Computed values

Within LAK on r2SCAN geometries, a Ga atom (bonded to 4 O at 1.84 to 1.92 Å) in InGaZnO4 (amorphous) (defect-free quenched configuration #8) (remark: such values missed their lab check; a learned potential made the glass) is found to have a quadrupole coupling C_Q of ⁷¹Ga of 20.5 MHz.